{"compound": "L10 NiPt", "space_group": "P4/mmm, #123", "system": "Cd_{Pt}, dopant: Cd, 6.25%", "method": "vdW-DF-cx+SOC", "remark": "doubtful", "net magnetic moment of the simulation cell (spin only) [μ_B]": 11.16, "largest atomic spin magnetic moment [μ_B]": 0.493}
{"compound": "Cs3H2F", "space_group": "P-3m1", "method": "RS-DDH", "calculated width of the largest electronic gap close to E_F [eV]": 5.411, "calculated energy separation between the highest filled and lowest empty states [eV]": 5.411}
{"compound": "CaLa3Te4", "space_group": "P6_3/mmc, #194", "method": "PET-OMAD-S (machine-learned potential)", "elastic stiffness constant C44 [GPa]": 31.39, "isotropic Poisson ratio (VRH)": 0.363}
{"compound": "TaW4S8Se2", "space_group": "Cm, #8", "system": "2D sheet, 2-layer", "method": "HSE06+D3(BJ)", "calculated band gap E_g [eV]": 0.00}